gas-phase reaction BiCl2(NHtBu) → BiCl2 + NHtBu / PBE0-D3(BJ) / initial-state Bi-N bond length for the ligand that is lost 2.090 angstrom / Wiberg-Mayer bond order to the leaving group (total) 0.94 / inverse compliance constant of the breaking bond 250 N/m / sum of Bader atomic charges over the leaving ligand in the reactant -0.41 e / vertical bond dissociation energy, electronic energy only 247 kJ mol⁻¹